Computed values

RbK2Au3As2 [R-3m] / Boltzmann transport at a constant relaxation time (r2SCAN's bands fitted to HSE06's, with spin-orbit coupling) / peak power factor with electrons at 600 K for 10 fs: 36.3 μW/(cm K²) / peak power factor with electrons at 600 K for 10 fs along the best axis: 43.4 μW/(cm K²) / peak power factor with holes at 600 K for 10 fs: 31.6 μW/(cm K²) / peak power factor with holes at 600 K for 10 fs along the best axis: 47.9 μW/(cm K²) / conductivity mass with 10²⁰ electrons per cm³ at 600 K: 0.33 mₑ / Seebeck coefficient with 10²⁰ electrons per cm³ at 600 K from the bands alone: -130 μV/K
antifluorite potassium selenide, temperature: 600, doping: 21 / a relaxation time of 10 fs in r2SCAN with spin-orbit coupling / peak power factor with electrons at 600 K for 10 fs: 6.7 μW/(cm K²) / peak power factor with holes at 600 K for 10 fs: 6.2 μW/(cm K²)
PbCsSb [Imm2], temperature: 600, doping: 20 / a relaxation time of 10 fs in r2SCAN with spin-orbit coupling / peak power factor with electrons at 600 K for 10 fs: 56.7 μW/(cm K²) / peak power factor with holes at 600 K for 10 fs: 42.1 μW/(cm K²)
Cs3Ag3Sb2 [R-3m], temperature: 600, doping: 19 / a relaxation time of 10 fs in PBEsol / peak power factor with electrons at 600 K for 10 fs: 29.7 μW/(cm K²) / peak power factor with holes at 600 K for 10 fs: 30.7 μW/(cm K²)
NaCuTe [P4/nmm], temperature: 600, doping: 20 / a relaxation time of 10 fs in r2SCAN with spin-orbit coupling / peak power factor with electrons at 600 K for 10 fs: 53.5 μW/(cm K²) / peak power factor with holes at 600 K for 10 fs: 23.6 μW/(cm K²)
TiSe3 [Pmmn], temperature: 600, doping: 21 / a relaxation time of 10 fs in r2SCAN with spin-orbit coupling / peak power factor with electrons at 600 K for 10 fs: 81.2 μW/(cm K²) / peak power factor with holes at 600 K for 10 fs: 13.2 μW/(cm K²)
RbK2As [Fm-3m], temperature: 600, doping: 21 / a relaxation time of 10 fs in r2SCAN / peak power factor with electrons at 600 K for 10 fs: 4.6 μW/(cm K²) / peak power factor with holes at 600 K for 10 fs: 71.7 μW/(cm K²)
AuK$_2$Sb [Cmcm], temperature: 600, doping: 19 / a relaxation time of 10 fs in PBEsol / peak power factor with electrons at 600 K for 10 fs: 15.5 μW/(cm K²) / peak power factor with holes at 600 K for 10 fs: 29.2 μW/(cm K²)
PbPtCl$_6$ (lead hexachloroplatinate) [R$\bar{3}$m] / a relaxation time of 10 fs in r2SCAN with spin-orbit coupling / peak power factor with electrons at 600 K for 10 fs: 53.2 μW/(cm K²) / peak power factor with holes at 600 K for 10 fs: 25.8 μW/(cm K²)
Tl$_2$SiCl$_6$ [Fm$\bar{3}$m], temperature: 600, doping: 21 / a relaxation time of 10 fs in r2SCAN / peak power factor with electrons at 600 K for 10 fs: 7.8 μW/(cm K²) / peak power factor with holes at 600 K for 10 fs: 33.6 μW/(cm K²)
GaGeTe (gallium germanium telluride) [R$\bar{3}$m], temperature: 600, doping: 20 / a relaxation time of 10 fs in r2SCAN with spin-orbit coupling / peak power factor with electrons at 600 K for 10 fs: 40.5 μW/(cm K²) / peak power factor with holes at 600 K for 10 fs: 8.0 μW/(cm K²)
2H-SnS2 [P-3m1], temperature: 600, doping: 20 / a relaxation time of 10 fs in r2SCAN with spin-orbit coupling / peak power factor with electrons at 600 K for 10 fs: 51.6 μW/(cm K²) / peak power factor with holes at 600 K for 10 fs: 73.7 μW/(cm K²)